DFT results

crystal	space group	method	result
MnNbTi	Imma	DFT-r2SCAN	ρλ along the worst axis 20.7 ×10⁻¹⁶ Ω m²; degree of spin polarization of the current 30 %
Ag5Cl2F5	P-1	DFT-r2SCAN	Ag 4d electron count per atom (filled states) 9.7; normalized first moment of the occupied Ag 4d projected density of states about E_F -2.28 eV; Cl 3p electron count per atom (filled states) 5.5; normalized first moment of the occupied Cl 3p projected density of states about E_F -3.44 eV; F 2p electron count per atom (filled states) 5.7; normalized first moment of the occupied F 2p projected density of states about E_F -3.91 eV
Mn5Cr4O12	P-1	r2SCAN+U	C44 81.4 GPa; C55 42.0 GPa; C66 82.3 GPa; C14 3.7 GPa; C15 -0.4 GPa; C16 -1.9 GPa
CeRuH6	R-3m	r2SCAN shifted to the HSE06 gap	theoretical offset of the absorption onset above the band gap 0.00 eV; direct absorption onset at α = 10 μm⁻¹ 1.71 eV; optical absorption coefficient for vertical transitions at a wavelength of 589 nm 33 per μm; ideal solar cell efficiency for a 0.5 μm thick absorber with direct absorption only 30.1 %
Nb3ThO9	P2_1/m	DFT-r2SCAN	unscreened plasma frequency 0.39 eV; rms band velocity at the Fermi level 0.97 ×10⁵ m/s; interconnect figure of merit ρλ 395 ×10⁻¹⁶ Ω m²; plasma frequency along the direction where it is lowest 0.22 eV; maximum plasma frequency 0.54 eV; ρ_0λ along the best axis 267 ×10⁻¹⁶ Ω m²
TaMnLi3O6	C2	r2SCAN+U	effective mass of holes in the b direction 2.5 mₑ; hole mass 18° off the ab-plane normal 2.7 mₑ; hole effective mass at 18° from the a axis 6.8 mₑ
Pa2BaCs2O7	I4/mmm	r2SCAN with spin–orbit coupling	valence-band spin splitting Δ_v 0.00 meV; spin-splitting parameter α of the valence band 0.00 eV Å; conduction-band spin splitting 0.00 meV; spin-splitting parameter α of the conduction band 0.00 eV Å
GaAuAgMn	P-4m2	DFT-r2SCAN	Ga 4s electron count per atom (filled states) 1.4; normalized first moment of the occupied Ga 4s projected density of states about E_F -7.00 eV; Ga 4p electron count per atom (filled states) 2.9; normalized first moment of the occupied Ga 4p projected density of states about E_F -3.72 eV
Pb2OClF	Cmme	DFT-r2SCAN	Pb 6s electron count per atom (filled states) 1.8; occupied Pb 6s band center relative to the valence band maximum -5.37 eV; Pb 6p electron count per atom (filled states) 1.0; occupied Pb 6p band center relative to the valence band maximum -2.60 eV; O 2p electron count per atom (filled states) 4.9; occupied O 2p band center relative to the valence band maximum -1.90 eV
Ir2RuZr	P4/mmm	DFT-r2SCAN	Zr 4d electron count per atom (filled states) 3.0; normalized first moment of the occupied Zr 4d projected density of states about E_F -3.01 eV; Ru 4d electron count per atom (filled states) 7.3; normalized first moment of the occupied Ru 4d projected density of states about E_F -2.36 eV; Ir 5d electron count per atom (filled states) 7.9; normalized first moment of the occupied Ir 5d projected density of states about E_F -3.00 eV
LiTi2P3O12	R-3c	DFT-r2SCAN	K/μ 1.66; longitudinal elastic wave velocity (v_l) 7.93 km/s; sound velocity v_T (shear mode) 4.59 km/s; average speed of sound 5.09 km/s; Θ_D 659 K; amorphous limit of the lattice thermal conductivity 1.8 W/(m·K)
Mn3Cr2V4	P-3m1	DFT-r2SCAN	net magnetic moment μ 0.00 μB/atom